Computed values

At the GGA-PBEsol level, the (101̄0) facet of WN (P6₃mc, No. 186) (10.0 Å film) shows a DOS within ~0.4 eV of EF of 0.597 states/eV per atom.